{"formula": "Ru5Nb2Ti3", "sg": "P4/mmm", "xc": "LDA", "DOS near EF (about ±0.2 eV) [states/eV per atom]": 0.721}